Simulation summary

We ran r²SCAN+rVV10 on the reaction Si-C + HF → Si-F + H-C of one molecule with one Si-C bond in amorphous SiCN:H with a hydrogen content of 39 at.% (simulation cell Si36N22C28H54) (at one 1.89 Å bond picked for a low product, with the attacked Si bonded to 1 H, 1 N and 2 C, and the leaving C to 1 H and 3 Si at angles of 90°, 110° and 146° to the bond, in the product) (remark: the glass is a bond-switching model) and found that its Bader charge of the attacked Si is 2.96 e, its Bader charge of the leaving C is -1.43 e, its Bader charge of the molecule's F is -0.87 e and its Bader charge of the transferred H is 0.00 e.
When the reaction Si-Si + H2 → Si-H + H-Si of one molecule with one Si-Si bond in hydrogenated amorphous silicon carbide (a-SiC:H, 42 at.% H, Si40C44H60 cell) (at one 2.4 Å bond picked for a low transition state, with the attacked Si bonded to 3 C and 1 Si, and the leaving Si to 3 C and 1 Si at angles of 96°, 101° and 118° to the bond, with the molecule beside it, before it reacts) is calculated with r²SCAN+rVV10 (remark: the glass is a bond-switching model), the Bader charge of the attacked Si is 2.07 e, the Bader charge of the leaving Si is 2.01 e, the Bader charge of the molecule's attacking H is 0.00 e and the Bader charge of the transferred H is 0.00 e.
When the reaction Si-O + NH3 → Si-NH2 + H-O of one molecule with one Si-O bond in SiOₓ (amorphous, x = 1.75, cell formula Si40O70) (in the cleavage product of an individual 1.63 Å Si–O bond chosen for a low-lying transition state, target Si bearing 4 O, departing O shared by 2 Si, bridging angle 137°) is calculated with r²SCAN+rVV10 (remark: the glass is a bond-switching model), the Bader charge of the attacked Si is 3.23 e, the Bader charge of the leaving O is -1.50 e, the Bader charge of the molecule's N is -1.62 e and the Bader charge of the transferred H is 0.66 e.
We ran r²SCAN+rVV10 on the reaction Si-N + H2 → Si-H + H-N of one molecule with one Si-N bond in amorphous Si3N4 (at one 1.74 Å bond picked as typical, with the attacked Si bonded to 4 N, and the leaving N to 3 Si at angles of 93° and 145° to the bond, at the transition state) (remark: a learned potential made the glass; other bonds change too; the attacked bond doesn't fully break) and found that its Bader charge of the attacked Si is 3.03 e, its Bader charge of the leaving N is -2.14 e, its Bader charge of the molecule's attacking H is -0.57 e and its Bader charge of the transferred H is 0.38 e.
When the reaction Si-CH3 + H2O → Si-OH + CH4 of one molecule with one Si-CH3 bond in organosilicate glass (SiCOH) with two methyl groups to three Si (modelled as Si27C18O45H54) (at one 1.84 Å bond picked as typical, with the attacked Si bonded to 3 O and 1 C, and the leaving C to 3 H and 1 Si at angles of 109°, 110° and 113° to the bond, before the molecule comes) is calculated with r²SCAN+rVV10 (remark: the glass is a bond-switching model), the Bader charge of the attacked Si is 3.16 e and the Bader charge of the leaving C is -0.77 e.
When the reaction Si-C + NH3 → Si-NH2 + H-C of one molecule with one Si-C bond in organosilicate glass (SiCOH) with CH2 as a quarter of its bridges (modelled as Si32C16O48H32) (at one 1.84 Å bond picked for a low product, with the attacked Si bonded to 3 O and 1 C, and the leaving C to 2 H and 2 Si at angles of 106°, 111° and 117° to the bond, with the molecule beside it, before it reacts) is calculated with r²SCAN+rVV10 (remark: the glass is a bond-switching model), the Bader charge of the attacked Si is 3.15 e, the Bader charge of the leaving C is -1.43 e, the Bader charge of the molecule's N is -1.19 e and the Bader charge of the transferred H is 0.40 e.
We ran r²SCAN+rVV10 on the reaction Si-N + H2 → Si-H + H-N of one molecule with one Si-N bond in a-SiBCN (8 at.% H, Si28B24N54C8H10 supercell) (at one 1.77 Å bond picked as typical, with the attacked Si bonded to 4 N, and the leaving N to 1 B and 2 Si at angles of 110° and 130° to the bond, with the molecule beside it, before it reacts) (remark: the glass is a bond-switching model) and found that its Bader charge of the attacked Si is 3.07 e, its Bader charge of the leaving N is -2.30 e, its Bader charge of the molecule's attacking H is 0.02 e and its Bader charge of the transferred H is -0.03 e.
We ran r²SCAN+rVV10 on the reaction Si-O + H2O → Si-OH + H-O of one molecule with one Si-O bond in Si30C10O55H30 supercell representing OSG (SiCOH) with 1 terminal methyl per 3 Si (in the reactant complex for cleavage of one typical Si–O bond (length 1.6 Å, Si–O–Si angle 145°, Si center bound to 4 O, departing O to 2 Si)) (remark: the glass is a bond-switching model) and found that its Bader charge of the attacked Si is 3.27 e, its Bader charge of the leaving O is -1.63 e, its Bader charge of the molecule's O is -1.25 e and its Bader charge of the transferred H is 0.63 e.
When the reaction Si-Si + NH3 → Si-NH2 + H-Si of one molecule with one Si-Si bond in amorphous hydrogenated silicon with 10 at.% hydrogen content (simulated as H12Si108) (at one 2.49 Å bond picked for a low transition state, with the attacked Si bonded to 4 Si, and the leaving Si to 4 Si at angles of 82°, 111° and 132° to the bond, at the transition state) is calculated with r²SCAN+rVV10 (remark: a learned potential made the glass; the highest of 2 saddles), the Bader charge of the attacked Si is 0.60 e, the Bader charge of the leaving Si is 0.26 e, the Bader charge of the molecule's N is -1.51 e and the Bader charge of the transferred H is -0.17 e.
When the reaction Si-N + HF → Si-F + H-N of one molecule with one Si-N bond in Si2N2O glass (at one 1.75 Å bond picked as typical, with the attacked Si bonded to 2 O and 2 N, and the leaving N to 3 Si at angles of 131° and 132° to the bond, in the product) is calculated with r²SCAN+rVV10 (remark: a learned potential made the glass), the Bader charge of the attacked Si is 3.22 e, the Bader charge of the leaving N is -1.95 e, the Bader charge of the molecule's F is -0.87 e and the Bader charge of the transferred H is 0.43 e.
We ran r²SCAN+rVV10 on the reaction Si-O + H2O → Si-OH + H-O of one molecule with one Si-O bond in PSG with a 1:8 P:Si atomic ratio (modeled as Si32P4O74) (TS structure for a 1.62 Å scissile bond chosen as representative, where the attacked silicon has 4 O ligands and the leaving oxygen binds 2 Si at 148° to the bond) (remark: the glass is a bond-switching model) and found that its Bader charge of the attacked Si is 3.26 e, its Bader charge of the leaving O is -1.54 e, its Bader charge of the molecule's O is -1.40 e and its Bader charge of the transferred H is 0.66 e.
When the reaction Si-O + HF → Si-F + H-O of one molecule with one Si-O bond in amorphous SiO2 (at one 1.63 Å bond picked as typical, with the attacked Si bonded to 4 O, and the leaving O to 2 Si at an angle of 126° to the bond, before the molecule comes) is calculated with r²SCAN+rVV10 (remark: a learned potential made the glass), the Bader charge of the attacked Si is 3.26 e and the Bader charge of the leaving O is -1.63 e.
We ran r²SCAN+rVV10 on the reaction Si-F + NH3 → Si-NH2 + HF of one molecule with one Si-F bond in fluorosilicate glass (SiOF) with 7 atomic percent fluorine (model composition Si36F8O68) (at one 1.58 Å bond picked as typical, with the attacked Si bonded to F at 1.58, O at 1.60, O at 1.61 and O at 1.61 Å, and the leaving F to 1 Si, in the product) (remark: the glass is a bond-switching model) and found that its Bader charge of the attacked Si is 3.23 e and its Bader charge of the molecule's N is -1.65 e.
We ran r²SCAN+rVV10 on the reaction Si-O + HF → Si-F + H-O of one molecule with one Si-O bond in amorphous SiOCN with 11% H (modelled as Si40O40N18C10H14) (at one 1.62 Å bond picked as typical, with the attacked Si bonded to 3 O and 1 N, and the leaving O to 2 Si at an angle of 120° to the bond, at the transition state) (remark: the glass is a bond-switching model; the attacked bond doesn't fully break; a higher saddle may lie on the way) and found that its Bader charge of the attacked Si is 3.22 e, its Bader charge of the leaving O is -1.57 e, its Bader charge of the molecule's F is -0.81 e and its Bader charge of the transferred H is 0.70 e.
When the reaction Si-CH3 + HF → Si-F + CH4 of one molecule with one Si-CH3 bond in organosilicate glass (SiCOH) with one methyl group to each Si (modelled as Si22C22O33H66) (at one 1.85 Å bond picked for a low transition state, with the attacked Si bonded to 2 O and 2 C, and the leaving C to 3 H and 1 Si at angles of 111°, 111° and 113° to the bond, at the transition state) is calculated with r²SCAN+rVV10 (remark: the glass is a bond-switching model), the Bader charge of the attacked Si is 3.07 e, the Bader charge of the leaving C is -0.68 e, the Bader charge of the molecule's F is -0.80 e and the Bader charge of the transferred H is 0.44 e.
We ran r²SCAN+rVV10 on the reaction Si-H + CH3OH → Si-OCH3 + H2 of one molecule with one Si-H bond in hydrogenated amorphous silicon nitride (SiN:H) with 20% H (modelled as Si44N62H26) (at one 1.48 Å bond picked as typical, with the attacked Si bonded to 1 H and 3 N, and the leaving H to 1 Si, at the transition state) (remark: the glass is a bond-switching model) and found that its Bader charge of the attacked Si is 3.05 e, its Bader charge of the leaving H is -0.43 e, its Bader charge of the molecule's O is -1.29 e and its Bader charge of the transferred H is 0.34 e.
We ran r²SCAN+rVV10 on the reaction Si-OH + NH3 → Si-NH2 + H2O of one molecule with one Si-OH bond in amorphous SiO2 with one OH group per six Si atoms (Si36O75H6 model) (at one 1.62 Å bond picked for a low product, with the attacked Si bonded to 4 O, and the leaving O to 1 H and 1 Si at an angle of 114° to the bond, at the transition state) (remark: the glass is a bond-switching model; the highest of 2 saddles) and found that its Bader charge of the attacked Si is 3.23 e, its Bader charge of the leaving O is -1.42 e, its Bader charge of the molecule's N is -1.52 e and its Bader charge of the transferred H is 0.63 e.
We ran r²SCAN+rVV10 on the reaction Si-O + HF → Si-F + H-O of one molecule with one Si-O bond in amorphous Hf2Si2O5N2 (at one 1.6 Å bond picked for a low transition state, with the attacked Si bonded to 3 O and 1 N, and the leaving O to 1 Si and 1 Hf at an angle of 137° to the bond, before the molecule comes) (remark: a learned potential made the glass) and found that its Bader charge of the attacked Si is 3.18 e and its Bader charge of the leaving O is -1.48 e.
We ran r²SCAN+rVV10 on the reaction Si-H + NH3 → Si-NH2 + H2 of one molecule with one Si-H bond in hydrogenated amorphous silicon carbonitride (SiCN:H) with 21% H (modelled as Si46N32C26H28) (at one 1.49 Å bond picked as typical, with the attacked Si bonded to 1 H, 1 N and 2 C, and the leaving H to 1 Si, in the product) (remark: the glass is a bond-switching model; other bonds change too) and found that its Bader charge of the attacked Si is 2.92 e and its Bader charge of the molecule's N is -1.48 e.
When the reaction Si-H + H2O → Si-OH + H2 of one molecule with one Si-H bond in silicon-rich a-SiN:H ([H] = 13 at.%, cell composition Si52N56H16) (at one 1.48 Å bond picked as typical, with the attacked Si bonded to 1 H, 2 N and 1 Si, and the leaving H to 1 Si, with the molecule beside it, before it reacts) is calculated with r²SCAN+rVV10 (remark: the glass is a bond-switching model), the Bader charge of the attacked Si is 2.04 e, the Bader charge of the leaving H is -0.66 e, the Bader charge of the molecule's O is -1.28 e and the Bader charge of the transferred H is 0.61 e.
We ran r²SCAN+rVV10 on the reaction Si-C + H2O → Si-OH + H-C of one molecule with one Si-C bond in a-SiOC (9 at.% C, H-free, Si42C10O64 supercell) (at one 1.89 Å bond picked as typical, with the attacked Si bonded to 3 O and 1 C, and the leaving C to 4 Si at angles of 107°, 114° and 117° to the bond, with the molecule beside it, before it reacts) (remark: the glass is a bond-switching model) and found that its Bader charge of the attacked Si is 3.14 e, its Bader charge of the leaving C is -2.73 e, its Bader charge of the molecule's O is -1.28 e and its Bader charge of the transferred H is 0.62 e.